Simulation summary

Task: estimate the HSE06 on r2SCAN geometries result for an O atom (bonded to 1 In, 1 Ga and 2 Zn; 3.95 Å from the defect) at interstitial H (charge +1; as a hydroxyl; nearest metals Zn at 2.5 Å, In at 2.6 Å, Zn at 2.6 Å, In at 2.8 Å and In at 3.0 Å) in a-InGaZnO4 at a low density of 4.75 g/cm³ (remark: such values missed their lab check; a learned potential made the glass).
Answer: ¹⁷O C_Q 2.77 MHz